First-principles data

Q: What does r²SCAN give for rhombohedral ordered ScHf₀.₇₅Zr₀.₂₅Fe₄ [R3m]?
A: The magnetization M is 1.17 μ_B/atom.

Q: What does GGA-PBEsol give for trigonal Hf₆TlNa₂N₉ [P-31m]?
A: The magnetization M is 0.00 μ_B/atom.